With PBEsol, we obtain for molybdenum vacancy (V_Mo) diffusion in body-centered cubic Mo (path: a nearest-neighbour hop) (remark: this method missed its lab check) an activation energy for migration under hydrostatic strain, volume change -1.5% of 1.285 eV, an activation energy for migration under hydrostatic strain, volume change +1.5% of 1.289 eV, an Em at -2% biaxial (110) in-plane strain, most favourable orientation of 1.167 eV, an Em at +2% biaxial (110) in-plane strain, most favourable orientation of 1.174 eV, a minimum hopping barrier among orientations at ε = -1% under uniaxial stress σ ∥ [100] of 1.280 eV and a minimum hopping barrier among orientations at ε = +1% under uniaxial stress σ ∥ [100] of 1.282 eV.

Calculations on nitrogen hopping between interstitial positions in hafnium zirconium oxide HfZrO₄ in Pc (an ordered alloy, path: the lowest for long-range travel along one line, charge +3) with r²SCAN (remark: a rival form or path lies close; not checked against measurements) yield an activation energy for migration under hydrostatic strain, volume change -1.5% of 0.949 eV, an activation energy for migration under hydrostatic strain, volume change +1.5% of 0.941 eV, a migration barrier Em (ε_biaxial = -2%, (001) plane) of 0.899 eV, a migration barrier Em (ε_biaxial = +2%, (001) plane) of 1.044 eV, a diffusion barrier under uniaxial [100] loading, strain -1% of 1.018 eV and a diffusion barrier under uniaxial [100] loading, strain +1% of 0.872 eV.

With PBEsol, we obtain for W migration by the vacancy mechanism in Ta in Im-3m (path: the lowest for long-range travel, on Ta's site, paired with a vacancy of Ta) (remark: this method missed its lab check) an activation energy for migration under hydrostatic strain, volume change -1.5% of 1.467 eV, an activation energy for migration under hydrostatic strain, volume change +1.5% of 1.439 eV, an Em at -2% biaxial (110) in-plane strain, most favourable orientation of 1.419 eV, an Em at +2% biaxial (110) in-plane strain, most favourable orientation of 1.352 eV, a minimum hopping barrier among orientations at ε = -1% under uniaxial stress σ ∥ [100] of 1.457 eV and a minimum hopping barrier among orientations at ε = +1% under uniaxial stress σ ∥ [100] of 1.449 eV.

With r²SCAN, we obtain for In migration by the interstitial mechanism in monoclinic HfO2 in P21/c (path: the lowest for long-range travel within one plane, charge +3) (remark: a rival form or path lies close; not checked against measurements) an activation energy for migration under hydrostatic strain, volume change -1.5% of 2.592 eV, an activation energy for migration under hydrostatic strain, volume change +1.5% of 2.195 eV, a migration barrier Em (ε_biaxial = -2%, (001) plane) of 2.405 eV, a diffusion barrier under uniaxial [100] loading, strain -1% of 2.467 eV and a diffusion barrier under uniaxial [100] loading, strain +1% of 2.325 eV.

With r²SCAN, we obtain for phosphorus hopping between interstitial positions in CuAu-type InGaAs₂ (an ordered alloy, path: the lowest for long-range travel within one plane, charge +1) (remark: a rival form or path lies close; not checked against measurements) an activation energy for migration under hydrostatic strain, volume change -1.5% of 0.818 eV, an activation energy for migration under hydrostatic strain, volume change +1.5% of 0.865 eV, a migration barrier Em (ε_biaxial = -2%, (001) plane) of 0.652 eV, a migration barrier Em (ε_biaxial = +2%, (001) plane) of 1.052 eV, a migration energy at -1% strain under uniaxial stress along [100] of the tetragonal cell, most favorable orientation of 0.791 eV and a migration energy at +1% strain under uniaxial stress along [100] of the tetragonal cell, most favorable orientation of 0.892 eV.

Calculations on silicon hopping between interstitial positions in hexagonal La₂O₃ in P-3m1 (path: the lowest for long-range travel within one plane, charge 0) with r²SCAN (remark: a rival form or path lies close; not checked against measurements) yield an activation energy for migration under hydrostatic strain, volume change -1.5% of 1.080 eV, an activation energy for migration under hydrostatic strain, volume change +1.5% of 1.023 eV, a migration barrier Em (ε_biaxial = -2%, (001) plane) of 0.910 eV, a migration barrier Em (ε_biaxial = +2%, (001) plane) of 1.068 eV, a minimum hopping barrier among orientations at ε = -1% under uniaxial stress σ ∥ [100] of 1.005 eV and a minimum hopping barrier among orientations at ε = +1% under uniaxial stress σ ∥ [100] of 1.036 eV.

With r²SCAN, we obtain for the gallium–vacancy pair moving on the carbon sublattice in cubic diamond (C) (path: the lowest for long-range travel, charge -2) (remark: depends on the cell's size; this method missed its lab check) an activation energy for migration under hydrostatic strain, volume change -1.5% of 8.374 eV, an activation energy for migration under hydrostatic strain, volume change +1.5% of 7.921 eV, an Em at -2% biaxial (001) in-plane strain, most favourable orientation of 7.918 eV, an Em at +2% biaxial (001) in-plane strain, most favourable orientation of 7.227 eV, a minimum hopping barrier among orientations at ε = -1% under uniaxial stress σ ∥ [110] of 8.042 eV and a minimum hopping barrier among orientations at ε = +1% under uniaxial stress σ ∥ [110] of 8.086 eV.

With r²SCAN, we obtain for Pt migration by the interstitial mechanism in 4H-SiC in P63mc (path: the lowest for long-range travel within one plane, charge 0) (remark: not checked against measurements) an activation energy for migration under hydrostatic strain, volume change -1.5% of 0.983 eV, an activation energy for migration under hydrostatic strain, volume change +1.5% of 0.922 eV, a migration barrier Em (ε_biaxial = -2%, (001) plane) of 0.930 eV, a migration barrier Em (ε_biaxial = +2%, (001) plane) of 0.910 eV, a minimum hopping barrier among orientations at ε = -1% under uniaxial stress σ ∥ [100] of 0.906 eV and a minimum hopping barrier among orientations at ε = +1% under uniaxial stress σ ∥ [100] of 0.963 eV.

Calculations on the gallium–vacancy pair moving on the aluminum sublattice in w-AlN (path: the lowest for long-range travel within one plane, charge -3) with r²SCAN (remark: a rival form or path lies close; not checked against measurements) yield an activation energy for migration under hydrostatic strain, volume change -1.5% of 2.157 eV, an activation energy for migration under hydrostatic strain, volume change +1.5% of 2.261 eV, a migration barrier Em (ε_biaxial = -2%, (001) plane) of 1.993 eV, a migration barrier Em (ε_biaxial = +2%, (001) plane) of 2.437 eV, a minimum hopping barrier among orientations at ε = -1% under uniaxial stress σ ∥ [100] of 2.063 eV and a minimum hopping barrier among orientations at ε = +1% under uniaxial stress σ ∥ [100] of 2.195 eV.

With r²SCAN, we obtain for titanium hopping between interstitial positions in sinoite (Si₂N₂O) (path: the lowest for long-range travel along one line, charge +2) (remark: a rival form or path lies close; the supercell may bias an open shell's anisotropy; not checked against measurements) an activation energy for migration under hydrostatic strain, volume change -1.5% of 0.991 eV, an activation energy for migration under hydrostatic strain, volume change +1.5% of 0.812 eV, a migration barrier Em (ε_biaxial = -2%, (001) plane) of 1.134 eV, a migration barrier Em (ε_biaxial = +2%, (001) plane) of 0.689 eV, a diffusion barrier under uniaxial [100] loading, strain -1% of 0.898 eV and a diffusion barrier under uniaxial [100] loading, strain +1% of 0.906 eV.

With r²SCAN, we obtain for germanium hopping between interstitial positions in anatase TiO₂ (path: the lowest for long-range travel, charge +4) (remark: not checked against measurements) an activation energy for migration under hydrostatic strain, volume change -1.5% of 1.320 eV, an activation energy for migration under hydrostatic strain, volume change +1.5% of 1.362 eV, a migration barrier Em (ε_biaxial = -2%, (001) plane) of 1.352 eV, a migration barrier Em (ε_biaxial = +2%, (001) plane) of 1.338 eV, a minimum hopping barrier among orientations at ε = -1% under uniaxial stress σ ∥ [100] of 1.321 eV and a minimum hopping barrier among orientations at ε = +1% under uniaxial stress σ ∥ [100] of 1.320 eV.

With r²SCAN, we obtain for the chlorine–vacancy pair moving on the oxygen sublattice in theta-Al₂O₃ (path: the lowest for long-range travel along one line, charge +3) (remark: not checked against measurements) an activation energy for migration under hydrostatic strain, volume change -1.5% of 2.385 eV, an activation energy for migration under hydrostatic strain, volume change +1.5% of 2.346 eV, a migration barrier Em (ε_biaxial = -2%, (001) plane) of 2.387 eV, a migration barrier Em (ε_biaxial = +2%, (001) plane) of 2.397 eV, a diffusion barrier under uniaxial [100] loading, strain -1% of 2.207 eV and a diffusion barrier under uniaxial [100] loading, strain +1% of 2.531 eV.

With PBEsol, we obtain for the manganese–vacancy pair moving on the titanium sublattice in C54-TiSi₂ (path: the lowest for long-range travel along one line) (remark: a rival form or path lies close; not checked against measurements) an activation energy for migration under hydrostatic strain, volume change -1.5% of 4.228 eV, an activation energy for migration under hydrostatic strain, volume change +1.5% of 3.982 eV, a migration barrier Em (ε_biaxial = -2%, (001) plane) of 4.321 eV, a migration barrier Em (ε_biaxial = +2%, (001) plane) of 3.800 eV, a diffusion barrier under uniaxial [100] loading, strain -1% of 4.163 eV and a diffusion barrier under uniaxial [100] loading, strain +1% of 4.038 eV.

Calculations on the scandium–vacancy pair moving on the gallium sublattice in alpha-GaN (path: the lowest for long-range travel within one plane, charge -3) with r²SCAN (remark: a rival form or path lies close; not checked against measurements) yield an activation energy for migration under hydrostatic strain, volume change -1.5% of 2.218 eV, an activation energy for migration under hydrostatic strain, volume change +1.5% of 2.292 eV, a migration barrier Em (ε_biaxial = -2%, (001) plane) of 2.036 eV, a migration barrier Em (ε_biaxial = +2%, (001) plane) of 2.450 eV, a minimum hopping barrier among orientations at ε = -1% under uniaxial stress σ ∥ [100] of 2.119 eV and a minimum hopping barrier among orientations at ε = +1% under uniaxial stress σ ∥ [100] of 2.236 eV.

With r²SCAN, we obtain for Be migration by the interstitial mechanism in monoclinic ZrO2 in P21/c (path: the lowest for long-range travel along one line, charge +2) (remark: not checked against measurements) an activation energy for migration under hydrostatic strain, volume change -1.5% of 0.638 eV, a migration barrier Em (ε_biaxial = +2%, (001) plane) of 0.586 eV, a diffusion barrier under uniaxial [100] loading, strain -1% of 0.605 eV and a diffusion barrier under uniaxial [100] loading, strain +1% of 0.537 eV.

Calculations on fluorine hopping between interstitial positions in cubic ZnS (path: the lowest for long-range travel, charge -1) with r²SCAN (remark: not checked against measurements) yield an activation energy for migration under hydrostatic strain, volume change -1.5% of 1.332 eV, an activation energy for migration under hydrostatic strain, volume change +1.5% of 1.365 eV, an Em at -2% biaxial (001) in-plane strain, most favourable orientation of 1.268 eV, an Em at +2% biaxial (001) in-plane strain, most favourable orientation of 1.287 eV, a minimum hopping barrier among orientations at ε = -1% under uniaxial stress σ ∥ [110] of 1.318 eV and a minimum hopping barrier among orientations at ε = +1% under uniaxial stress σ ∥ [110] of 1.298 eV.

With PBEsol, we obtain for the molybdenum–vacancy pair moving on the rhodium sublattice in fcc Rh (path: the lowest for long-range travel) (remark: this method missed its lab check) an activation energy for migration under hydrostatic strain, volume change -1.5% of 2.140 eV, an activation energy for migration under hydrostatic strain, volume change +1.5% of 2.028 eV, an Em at -2% biaxial (111) in-plane strain, most favourable orientation of 2.170 eV, an Em at +2% biaxial (111) in-plane strain, most favourable orientation of 1.942 eV, a minimum hopping barrier among orientations at ε = -1% under uniaxial stress σ ∥ [100] of 2.046 eV and a minimum hopping barrier among orientations at ε = +1% under uniaxial stress σ ∥ [100] of 1.976 eV.

Calculations on copper hopping between interstitial positions in wurtzite ZnO in P6₃mc (path: the lowest for long-range travel within one plane, charge +1) with r²SCAN (remark: a rival form or path lies close; not checked against measurements) yield an activation energy for migration under hydrostatic strain, volume change -1.5% of 0.434 eV, an activation energy for migration under hydrostatic strain, volume change +1.5% of 0.507 eV, a migration barrier Em (ε_biaxial = -2%, (001) plane) of 0.472 eV, a migration barrier Em (ε_biaxial = +2%, (001) plane) of 0.498 eV, a minimum hopping barrier among orientations at ε = -1% under uniaxial stress σ ∥ [100] of 0.472 eV and a minimum hopping barrier among orientations at ε = +1% under uniaxial stress σ ∥ [100] of 0.467 eV.

With r²SCAN, we obtain for C migration by the vacancy mechanism in cubic Sc2O3 in Ia-3 (path: the lowest for long-range travel, on O's site, paired with a vacancy of O, charge 0) (remark: a rival form or path lies close; not checked against measurements) an activation energy for migration under hydrostatic strain, volume change -1.5% of 2.637 eV, an activation energy for migration under hydrostatic strain, volume change +1.5% of 2.236 eV, an Em at -2% biaxial (001) in-plane strain, most favourable orientation of 2.866 eV, an Em at +2% biaxial (001) in-plane strain, most favourable orientation of 2.082 eV, a minimum hopping barrier among orientations at ε = -1% under uniaxial stress σ ∥ [110] of 2.573 eV and a minimum hopping barrier among orientations at ε = +1% under uniaxial stress σ ∥ [110] of 2.324 eV.

Calculations on Ru migration by the vacancy mechanism in MnP-type NiSi in Pnma (path: the lowest for long-range travel along one line, on Ni's site, paired with a vacancy of Ni) with PBEsol (remark: a rival form or path lies close; not checked against measurements) yield an activation energy for migration under hydrostatic strain, volume change -1.5% of 2.945 eV, an activation energy for migration under hydrostatic strain, volume change +1.5% of 2.863 eV, a migration barrier Em (ε_biaxial = -2%, (001) plane) of 2.841 eV, a diffusion barrier under uniaxial [100] loading, strain -1% of 2.874 eV and a diffusion barrier under uniaxial [100] loading, strain +1% of 2.915 eV.

With PBEsol, we obtain for the tungsten–vacancy pair moving on the platinum sublattice in Pt in Fm-3m (path: the lowest for long-range travel) (remark: a rival form or path lies close; this method missed its lab check) an activation energy for migration under hydrostatic strain, volume change -1.5% of 3.110 eV, an activation energy for migration under hydrostatic strain, volume change +1.5% of 2.922 eV, an Em at -2% biaxial (111) in-plane strain, most favourable orientation of 2.946 eV, a minimum hopping barrier among orientations at ε = -1% under uniaxial stress σ ∥ [100] of 2.970 eV and a minimum hopping barrier among orientations at ε = +1% under uniaxial stress σ ∥ [100] of 2.893 eV.